DFT results

r2SCAN predicts that a neutral Sb-on-Te antisite (3-fold site) in a sheet of Bi2Sb2Se3Te3 (20-atom cell, from the pure elements) (remark: doubtful: the cells may differ in a second way, such as a distortion that only some of them made, so their differences needn't come from the stated change) has an E_form of 1.0 eV.
r²SCAN+rVV10+SOC gives a neutral Sr-on-Zn antisite (4-fold site) in tetragonal Ge4SnSr2Zn3 (P-4m2) (30-atom cell, from the pure elements) an E_form of 0.1 eV.
PBEsol gives the neutral Au vacancy (6-fold site) in hexagonal Au4PdSr (P-6m2) (36-atom cell, from the pure elements) an E_form of 0.8 eV.
PET-OMat-S (machine-learned potential) gives a neutral Pd vacancy (site 1 of 4) in MgTi2Pd9 (P4/mmm) (48-atom cell, from the pure elements) an E_form of 1.6 eV.
r2SCAN predicts that the neutral Cu vacancy (site 3 of 4) in orthorhombic Cu6HfZr (Pmm2) (32-atom cell, from the pure elements) has an E_form of 0.9 eV.
r2SCAN predicts that neutral interstitial Mg in tetragonal AgGeMg2Te4 (I-42m) (32-atom cell, from the pure elements) has an E_form of -1.4 eV.
BEEF-vdW gives a neutral Ag-on-Na antisite (site 2 of 2) in Na2AgPbCl6 (R3) (30-atom cell, from the pure elements) (remark: doubtful: it includes the strain energy of another functional's geometry) an E_form of 2.7 eV.
HSE06 gives the neutral Sr vacancy (4-fold site) in orthorhombic Ag2InSr5 (Fmmm) (32-atom cell, from the pure elements) (remark: doubtful: it includes the strain energy of another functional's geometry) an E_form of 0.7 eV.
r2SCAN predicts that a neutral Al-on-In antisite (site 4 of 4) in orthorhombic Al3As8In5 (P222) (32-atom cell, from the pure elements) has an E_form of -0.4 eV.
HSE06 predicts that the neutral Pt vacancy (13-fold site) in hexagonal B2BaPt8Sr (P6/mmm) (36-atom cell, from the pure elements) (remark: doubtful: it includes the strain energy of another functional's geometry) has an E_form of 2.0 eV.
HSE06 gives the neutral Ni vacancy in tetragonal Al2NiPt (I-4m2) (36-atom cell, from the pure elements) (remark: doubtful: it includes the strain energy of another functional's geometry) an E_form of 1.4 eV.
PBEsol gives neutral interstitial Cu in cubic BiCu6O8 (Fm-3m) (30-atom cell, from the pure elements) an E_form of 2.0 eV.
HSE06 predicts that a neutral Ba-on-Bi antisite in monoclinic AgBaBiS3 (P21/m) (24-atom cell, from the pure elements) (remark: doubtful: it includes the strain energy of another functional's geometry) has an E_form of -2.5 eV.
PBEsol gives a neutral Mo-on-Ir antisite (site 1 of 2) in orthorhombic IrMo3PtRu (Amm2) (36-atom cell, from the pure elements) an E_form of 0.7 eV.
PET-OMAD-S (machine-learned potential) predicts that the neutral In vacancy in rhombohedral I3InSn (R-3) (30-atom cell, from the pure elements) has an E_form of 0.2 eV.
PBEsol gives a neutral Cu vacancy in NbRhCu4 (F-43m) (24-atom cell, from the pure elements) an E_form of 0.9 eV.